{"compound": "Fe_ad on free-standing ML h-BN", "method": "r2SCAN+rVV10 + SOC", "remark": "the conduction band edge is a weakly bound state; such values missed their lab check", "(1+/0) defect level below the bottom of the conduction band [eV]": 4.21, "(0/1−) defect level below the bottom of the conduction band [eV]": 0.76}